First-principles data

cubic yttrium oxide, oxygen–yttrium divacancy (V_O–V_Y), charge -2, spin 1/2, on the Y site with 6 O at a mean 2.28 Å, about C1 symmetry, nucleus: Y with 5 O at 2.11 to 2.34 Å, 3.7 Å from the atom with the most spin | HSE06 hybrid DFT (remark: hardly checked against measurements for such a metal; the orbital term is left out, and may be large; the isotropic part lacks core polarization) | isotropic HFCC of ⁸⁹Y: -31.4 MHz | ⁸⁹Y uniaxial hyperfine constant (A∥ − a_iso)/2: -3.70 MHz